Q: What does r2SCAN give for a Cl substitutional on O (Cl_O) (site 2 of 6) in CuZnO2 (P3m1) (1/18 substitution)?
A: The substitutional energy is 0.57 eV.

Task: estimate the PBE result for a W substitutional on Mo (W_Mo) in TiMoAg2Al4 (P4/mmm) (1/4 substitution) (remark: doubtful: it includes the strain energy of another functional's geometry).
Answer: substitutional energy 0.75 eV